Computed values

rhombohedral TiNbSi₂ (R3̄m) was studied in PET-MAD-S 1.6 (machine-learned potential), where its Voigt–Reuss–Hill shear modulus equals 53.26 GPa, its aggregate Young's modulus Y (VRH) equals 141.0 GPa, its C11 equals 207.0 GPa, its C12 equals 73.41 GPa, its C13 equals 118.2 GPa and its C33 equals 163.3 GPa.
Within HSE06@PBE, a 2D form of aluminum monoselenide (AlSe) (+1.5% uniaxial strain along the shortest lattice vector, other dimensions fixed) is found to have a calculated direct band gap of 3.140 eV.
tetragonal SrSnZr₂O₆ (P4/mmm) was studied in vdW-DF-cx (remark: doubtful: it includes the strain energy of another functional's geometry), where its formation energy from the elements equals -3.05 eV atom⁻¹.
tetragonal Nb₄Ni₃P₈ (P4̄m2) was studied in PBE, where its volume equals 14.1 Å^3/atom.